Compound & Space group & System & Theory & Result \\
\hline
MoSi2-type Au$_2$Al & - & Co-on-Al substitution, 1 of 9 replaced & HSE06 & N(E) within ~0.4 eV of E$_F$ 0.218 states/eV per atom; spin polarization near E$_F$ -4.21 %; total spin moment per cell 1.944 μ_B; highest spin moment of any atom 2.008 μ_B \\
Mg$_2$CrMn$_3$S$_8$ & R-3m & As-on-S substitution (next to 1 Mg and 3 Mn), 1 of 16 replaced & PBEsol & N(E) within ~0.4 eV of E$_F$ 0.586 states/eV per atom; spin polarization near E$_F$ -63.24 %; total spin moment per cell 19.42 μ_B; highest spin moment of any atom 2.645 μ_B \\
Ir2Ga & P2/m & neutral Ir vacancy (next to 2 Ga and 10 Ir), 24-atom cell & r2SCAN+SOC & N(E) within ~0.4 eV of E$_F$ 0.602 states/eV per atom \\
Nb$_2$O$_3$ & C2/c & - & HSE06 & N(E) within ~0.4 eV of E$_F$ 0.156 states/eV per atom \\